compound  system  functional  remark  ⁷¹Ga NMR quadrupolar coupling parameter C_Q [MHz]
a-InGaZnO4 at a low density of 4.75 g/cm³  Ga atom (bonded to 4 O at 1.76 to 1.89 Å), no defects, quench #5  HSE06 on r²SCAN geometries  such values missed their lab check; a learned potential made the glass; the sign means little, as η is near 1  -27.5